Computed values

HSE06 predicts that a stack of pseudomorphic Ge on Si(001) (interface 1) (remark: this method missed its lab check) has a valence band offset (VBM of Ge less that of Si) of 0.96 eV. CCSD(T)//ωB97X-D3(BJ) gives gaseous Te(NH2)(NEtMe) (name: amido(ethylmethylamido)tellurium) (remark: not checked against measurements) an IE_v of 7.99 eV, an adiabatic electron affinity of 0.34 eV and a first VDE of the corresponding monoanion of 1.46 eV. PW6B95-D3(BJ)//ωB97X-D3(BJ) predicts that the addition MoO2Cl2(g) + HCl(g) → MoO(OH)Cl3(g) (remark: not checked against measurements) has an enthalpy of reaction at 298 K of 5.1 kJ mol⁻¹. r2SCAN + T-matrix and Boltzmann transport predicts that a substitutional Y impurity at the Sn site in rutile stannic oxide (charge -1, no free-carrier scattering, averaged over directions) (remark: this method missed its lab check on dopants that give free carriers; the defect's scattering is probably a little low) has a lattice contribution to the thermal conductivity at 300 K with 1 × 10¹⁷ defects per cm³ of 47.1 W m⁻¹ K⁻¹, a phonon thermal conductivity at 300 K and a defect density of 1 × 10¹⁸ cm⁻³ of 47.0 W m⁻¹ K⁻¹, a phonon thermal conductivity at 300 K and a defect density of 1 × 10¹⁹ cm⁻³ of 46.1 W m⁻¹ K⁻¹, a lattice thermal conductivity κ_L (300 K, 1e20 defects/cm³) of 40.1 W m⁻¹ K⁻¹ and a lattice thermal conductivity κ_L (300 K, 1e21 defects/cm³) of 23.8 W m⁻¹ K⁻¹. transition-state theory on r2SCAN+rVV10 gives the reaction WF6 → WF5* + F* at a full inhibitor layer of (dimethylamino)trimethylsilane (bound by SiMe3(NMe2) + H* → SiC3H9* + C2H7N; 2.8 per nm²) on amorphous SiO2 with 4.1 OH/nm² (1.45 nm² cell, gas at 10 Pa) (remark: not checked against measurements; from a constrained structure, not a true saddle; includes a rearrangement of the surface; one patch of a glass that a learned potential made; the product can fall back, so it assumes a further step that takes 1 s; the slab has a lower form; with estimated vibrations) a common logarithm of the net per-site reaction rate in s⁻¹ at 250 °C, competition from other reactions ignored of -17.7, a common logarithm of the net per-site reaction rate in s⁻¹ at 400 °C, competition from other reactions ignored of -17.0 and a common logarithm of the net per-site reaction rate in s⁻¹ at 550 °C, competition from other reactions ignored of -16.5. r2SCAN+rVV10 predicts that the reaction S(g) → S(surface) on initially bare Ru(0001), after adsorbing 5.3 S per nm² (0.76 nm² cell) (remark: this method missed its lab check) has a mean energy change of the reaction on going from zero to this coverage of -5.92 eV. LDA gives wz-Al0.75Sc0.25N with O impurities on 6.25% of anion lattice sites, compensated by vacancies on 2.08% of cation lattice sites ((0001) film at +1% biaxial strain, one quasi-random Al35Sc12N45O3 cell, single domain) (remark: the same calculation in r2SCAN+rVV10 missed its lab check) an effective piezoelectric coefficient d33,f of a clamped film along the film normal of 12.27 pm/V. LAK on r2SCAN geometries predicts that a Zn atom (bonded to 4 O; 2.13 Å from the defect) at interstitial H (charge -1; as a hydroxyl; nearest metals Zn at 2.1 Å, Ga at 2.3 Å, Ga at 2.5 Å, In at 2.9 Å and In at 3.2 Å) in a-InGaZnO4 (cooling rate 270 K/ps) (remark: such values missed their lab check; a learned potential made the glass; metals trap two of the electrons, and in HSE06 such forms are almost never as stable as charge +1; includes a lasting rearrangement of the glass) has a ⁶⁷Zn C_Q of 26.2 MHz. RPBE gives an ordered alloy with C on 1 of 8 As sites in gallium(III) arsenide (GaAs) (F-43m) (neutral Ga8As7C cell of symmetry F-43m) a mean a-axis lattice parameter in terms of the host cell of 5.656 Å. PBE0-D3(BJ)//ωB97X-D3(BJ) predicts that gaseous RhHCl4 (remark: the singlet is spin-contaminated, so the true gap may be twice this; a species has a lower, rearranged form) has a relative energy of the singlet (triplet taken as zero) of 5.5 kJ mol⁻¹. HSE06 ΔSCF predicts that a Si atom (bonded to 2 O at 1.65 to 1.67 Å and 2 Si at 2.33 to 2.45 Å; 4.3 Å from the defect's centre; 0.4 Å into the amorphous SiO2 from the interface) at interstitial H (charge -1; 3.1 Å into the Si from the interface) in a stack of SiO2-covered Si(001) (model #2) (remark: atoms' shifts narrowly missed their lab check; one small model of the interface; the frozen core made Si's shifts 12% too large in test molecules) has a Si 2p core-level shift (CLS) referenced to the same atom in the defect-free cell of -0.43 eV. harmonic transition-state theory on optB88-vdW//rev-vdW-DF2 predicts that the surface reaction Zn(C2H5)2F(ads) + MoF4(ads) → Mo(C2H5)F4(ads) + Zn(C2H5)F(ads) on Mo(110) (remark: the same calculation in rev-vdW-DF2 missed its lab check on barriers; the barrier may be far too high, as the path may not begin at the reactant's lowest pose; only an estimate, as no saddle converged) has a log₁₀(k_−1/s⁻¹), reverse step, per site with θ = 1 for each reacting adsorbate, T = 300 °C of 4.8. transition-state theory with Eckart tunneling on PW6B95-D3(BJ)//ωB97X-D3(BJ) gives the gas-phase reaction Ru(tmm)(CO)2 + Si(OH)3(Si(OH)3) → Ru(Si(OH)3)2(tmm)(CO)2 (second reactant: a molecular model of an oxygen vacancy, which is an Si-Si bond; surface modeled: silica; tmm: trimethylenemethane) (remark: not checked against measurements; overstated, as the saddle lies below the reactants) a log₁₀[k_∞(100 °C)/(cm³ molec⁻¹ s⁻¹)] of -12.9, a log₁₀[k_∞(200 °C)/(cm³ molec⁻¹ s⁻¹)] of -13.8, a log₁₀[k_∞(300 °C)/(cm³ molec⁻¹ s⁻¹)] of -14.3 and a log₁₀[k_∞(400 °C)/(cm³ molec⁻¹ s⁻¹)] of -14.6. harmonic transition-state theory on RPBE//rev-vdW-DF2 predicts that the splitting of adsorbed SiFCH3 into adsorbed SiCH3 and one fluorine adatom on the silicon-terminated (10-11) plane of hexagonal MoSi2 has a base-10 logarithm of the forward reaction rate constant in s⁻¹ at 200 °C of 7.5, a base-10 logarithm of the forward reaction rate constant in s⁻¹ at 300 °C of 8.3, a base-10 logarithm of the forward reaction rate constant in s⁻¹ at 400 °C of 8.9 and a log₁₀(k_−1/s⁻¹), reverse step, per site with θ = 1 for each reacting adsorbate, T = 300 °C of 6.8. r2SCAN on r2SCAN+rVV10 geometries gives intact adsorbed Ti(NMe2)4 on Ir(111) with a quarter monolayer of O adsorbed at fcc hollows in a (2×2) pattern (coverage 0.98 per nm²) (remark: partly dissociated, with a bond stretched by over 18%) a work function after adsorption of 3.95 eV. PW6B95-D3(BJ)//ωB97X-D3(BJ) gives the product complex of the gas-phase ligand exchange Ru(CH3)Cp(CO)2 + AlH3 → RuHCp(CO)2 + AlH2(CH3) (singlet) (remark: not checked against measurements) a ΔH(298 K) relative to separated reactants of -131.1 kJ mol⁻¹. RPBE//rev-vdW-DF2 predicts that CH3C(C)CH3(a) → CH3C(C)CH2(a) + H(a) on NiAl(110)-Al/Ni (remark: the surface itself rearranges) has an activation energy from the adsorbed reactant of 1.32 eV. ωB97X-V gives the transition state of the gas-phase ligand exchange Co(CH2CHCH2)(CO)3 + AlCl3 → CoCl(CO)3 + Al(CH2CHCH2)Cl2 (singlet path, step 1 of 2) an imaginary frequency magnitude of 46 cm^-1 and a q_Hirshfeld (first reactant fragment) of 0.40 e. r2SCAN+rVV10 gives the reaction [C4H9O3P]H* + HfCp(NMe2)3 → [C4H9O3P]Hf(C5H5)(NMe2)2* + HNMe2 (HfCp(NMe2)3 = (cyclopentadienyl)tris(dimethylamido)hafnium) at a full inhibitor layer of butylphosphonic acid (bound by BuPO3H2 + OH* → PC4H10O3* + H2O; 3.3 per nm²), less one molecule per cell, on amorphous HfO2 with 6.7 OH/nm² (1.19 nm² cell) (remark: not checked against measurements; one patch of a glass that a learned potential made) a reaction energy before product desorption, relative to the separated reactants of -1.31 eV and an overall reaction energy, separated reactants to separated products of -1.15 eV. PBEsol on r2SCAN+rVV10 geometries gives the short-circuited CoSi2/o-ZrO2/CoSi2 heterostructure (polar Pca2_1 phase, Si-terminated electrodes, all layers (001)-oriented) (8 cation planes thick, fluorite-type CoSi2 strained to fit the film, abrupt single-domain model, polarization counted from cubic fluorite) (remark: the same calculation in r2SCAN+rVV10 missed its lab check; includes any change in the interface's bonding) a change in electron barrier height on polarisation reversal (pointing away from the electrode minus towards it) of 0.01 eV. LDA on r2SCAN+rVV10 geometries gives a proton bound to O at the 180° domain wall on (11-20) in R3c LiTaO3 (the Y wall, charge +1, defect at (0.625, 0.875, 0.25) of the non-polar parent's rhombohedral cell, one defect per 81 Å² of wall) (remark: not checked against measurements; the defect changes its form as the wall passes; uncorrected for its images' field, which can attract the wall) a trapping energy of the defect at the domain wall, positive if attractive of 0.094 eV and a magnitude of the energy change of the defect from one domain to the other of 0.017 eV. r2SCAN+rVV10 gives wz-GaN with a cation-site La concentration of 25% (stress-free, one quasi-random Ga36La12N48 cell) (remark: not checked against measurements) an a lattice parameter of 3.375 Å and a unit-cell edge c of 5.410 Å. PBEsol gives rock salt AlN with Mg on 4.17% of the cation sites and Ti on 4.17% of the cation sites (stress-free, one quasi-random Al44Mg2Ti2N48 cell) (remark: not checked against measurements) an a lattice parameter of 4.066 Å. r2SCAN+rVV10 predicts that the reaction Al* + 3 F* + 2 HBr(g) → Al vacancy + AlFBr2(g) + 2 HF(g) at a top Al atom (originally bonded to 4 F and 2 O) on amorphous AlOF (in a rebuilt form of the surface, 1.39 nm² cell) (remark: this method missed its lab check on which materials etch; one site of one small amorphous model) has an overall ΔE per removed atom of 6.03 eV.